Simulation summary

Crystal	Symmetry	Case	Theory	Remark	Result
hexagonal Ta2NbC3	P-6m2	ε_[0001] = -3%, uniaxial	r²SCAN	doubtful: the k-mesh, or the interpolation on it, may be too coarse	cell parameter a 3.735 angstrom; c-axis lattice parameter 12.81 angstrom; average distance from each atom to its closest neighbor 2.133 angstrom; shortest C nearest-neighbour distance 2.129 angstrom; longest C–neighbour distance in the first coordination sphere 2.157 angstrom
rhombohedral HfNb4C2N3	R-3m	-	PBE	-	cell parameter a 3.166 angstrom; c-axis lattice parameter 38.74 angstrom; crystallographic density Dx 9.127 g/cm³; average distance from each atom to its closest neighbor 2.220 angstrom
trigonal HgSiNP	P3m1	-	PBE	-	cell parameter a 3.638 angstrom; c-axis lattice parameter 6.192 angstrom; crystallographic density Dx 6.401 g/cm³; average distance from each atom to its closest neighbor 2.003 angstrom; shortest N nearest-neighbour distance 1.677 angstrom; longest N–neighbour distance in the first coordination sphere 1.677 angstrom
monoclinic GeSi3	C2/m	under 2 GPa pressure	r²SCAN	-	cell parameter a 12.79 angstrom; length of lattice vector b 3.859 angstrom; c-axis lattice parameter 6.674 angstrom; crystallographic density Dx 3.213 g/cm³; average distance from each atom to its closest neighbor 2.345 angstrom; shortest Ge nearest-neighbour distance 2.370 angstrom